Calculated properties

We ran r2SCAN meta-GGA on a P vacancy near the interface of Al2O3 on In-terminated InP(001) (1.9 Å into the InP from interface 2, the lower cation-terminated (001) face of InP against Al2O3, at a site bonded to 4 In) (remark: one site in one model; shallow levels aren't counted; the defect moves or rebonds away from this site; includes a wider rearrangement of the stack) and found that its stable charge with the Fermi level at the VBM of InP is 3 e and its stable charge with the Fermi level at the CBM of InP is 1 e.